Computed values

Calculations on gaseous Ga(OH)(Me-amd)2⁺ (doublet, cation of: bis(N,N'-dimethylacetamidinato)(hydroxo)gallium) with ωB97X-D3(BJ) yield a Ga-O distance of 1.789 Å, a shortest Ga-N distance (center to ligand) of 1.943 Å, a longest Ga-N distance (center to ligand) of 2.262 Å, a smallest N-Ga-N angle of 60 degrees, a largest N-Ga-N angle of 152 degrees and a smallest N-Ga-O angle of 88 degrees.